rev-vdW-DF2 run on CHCCHC adsorbed on Ru(10-15) finished: d_min(C–Ru), adsorbate C to surface Ru = 2.00 Å, length of the longest C-C bond within the adsorbed species = 1.45 Å, largest C-H bond length inside the adsorbate = 1.11 Å